Computed values

According to r²SCAN, a Zn atom (with a share of the trapped electrons; neighbours O at 1.99, 2.00 and 2.12 Å; nearest metal Ga at 2.43 Å; 2.71 Å from the defect) at interstitial H (charge -1; as a hydroxyl; nearest metals Zn at 2.4 Å, Zn at 2.6 Å, Zn at 2.7 Å, Zn at 2.7 Å and Zn at 2.7 Å) in gallium zinc oxide (amorphous, 1 Ga per 5 Zn) (remark: a learned potential made the glass; metals trap two of the electrons, and in HSE06 such forms are almost never as stable as charge +1; includes a lasting rearrangement of the glass) has a gain of s electrons in the atom's sphere (relative to the same atom without the defect) of 0.07.